First-principles data

In3GaSbN3 in Pm was studied in PBEsol (remark: doubtful: the cell and its end members may not have kept one structure), where its energy of mixing ΔE_mix (reference states: In3GaN4 and In3GaSb4, both in space group Pm) equals 178.5 meV/atom.